Crystal  Space group  System  Method  Result
orthorhombic C2Cl4N3P  Cmcm, #63  -  evGW0@PBEsol  theoretical lowest direct bandgap 6.357 eV
triclinic C6H10Cl4N4Pt  P-1, #2  at p = 1 GPa  rVV10  theoretical lowest direct bandgap 2.181 eV
BaP2HfO6  R-3  -  DFT (r2SCAN)  theoretical lowest direct bandgap 3.071 eV
C14H14N4O4  P-1  at 4 GPa  rVV10  theoretical lowest direct bandgap 0.921 eV
trigonal BaZnO2  P3121, #152  ε_biax = -2.4% in the (10-10) plane  optB88-vdW  theoretical lowest direct bandgap 2.581 eV
monoclinic C10H4N2S2  P21/c, #14  ε_biax = +3% in the (010) plane  DD-r2SCANH  theoretical lowest direct bandgap 3.907 eV
orthorhombic Pb3Se4  Pbam, #55  -  B3PW91  theoretical lowest direct bandgap 0.489 eV
triclinic C5H10N2O7P2  P-1, #2  at p = 2 GPa  TASK  theoretical lowest direct bandgap 5.582 eV
monoclinic C8H18As2O4  C2/m, #12  at p = 4 GPa  HSE06+D3  theoretical lowest direct bandgap 5.408 eV
Y2Ag2ZrTiS8  C2/m  -  SCAN+rVV10  theoretical lowest direct bandgap 0.427 eV
orthorhombic Pb2HfZrF12  C222, #21  -  hybrid DFT (HSE06)  theoretical lowest direct bandgap 6.545 eV
triclinic C10H12O8  P-1, #2  at p = 1.5 GPa  BLYP+D3  theoretical lowest direct bandgap 2.988 eV
rhombohedral GeC  R3m, #160  -  GFN1-xTB (tight binding)  theoretical lowest direct bandgap 3.016 eV
orthorhombic Cs2Rh2NiS4  Cmme, #67  ε_biax = -2.4% in the (001) plane  DFT (r2SCAN)  theoretical lowest direct bandgap 0.394 eV
monoclinic Ca2Si3O8  C2/m, #12  ε_biax = +1% in the (001) plane  DFT (r2SCAN)  theoretical lowest direct bandgap 5.372 eV
cubic TiRuAl2  F-43m, #216  ε_biax = +1.5% in the (111) plane  hybrid DFT (HSE06)  theoretical lowest direct bandgap 0.819 eV; hole effective mass (harmonic mean over directions) 0.517 m0; energy relative to the unstrained structure 6.947 meV/atom; half-trace of the in-plane stress tensor (compression negative) 5.588 GPa